Q: What does vdW-DF2 give for atomic N adsorbed on bare Ru(0001) (coverage 0.99 per nm²)?
A: The shortest N(adsorbate)-Ru(surface) bond length is 1.96 Å.

Task: estimate the r²SCAN+rVV10 result for NH3 on clean RuO2(110) (undissociated, 0.85 molecules/nm²) (remark: the slab's magnetism is unchecked; the slab's magnetism is probably much exaggerated).
Answer: shortest N(adsorbate)-Ru(surface) bond length 2.14 Å, shortest H···O hydrogen-bond distance (adsorbate N-H donor) 2.28 Å and largest adsorption-induced change in N-H bond length 0.008 Å

Q: What does r²SCAN+rVV10 give for NO on clean RuAl(110) (undissociated, 1.00 molecules/nm²) (remark: at best metastable, as a reacted form is lower in r2SCAN+rVV10)?
A: The shortest N(adsorbate)-Ru(surface) bond length is 1.76 Å and the largest adsorption-induced change in N-O bond length is 0.013 Å.

Q: What does rev-vdW-DF2 give for CH3CHNCH3 adsorbed on Ru/Si-terminated CsCl-type RuSi(110)?
A: The shortest adsorbate-to-substrate N–Ru bond distance is 2.18 Å, the C–C bond length in the adsorbate is 1.50 Å and the longest intra-adsorbate C-N bond length is 1.47 Å.